Simulation summary

formula	method	remark	top optical phonon [cm-1]
yuanjiangite (AuSn)	CHGNet 0.3.0 (machine-learned potential)	without LO-TO splitting	87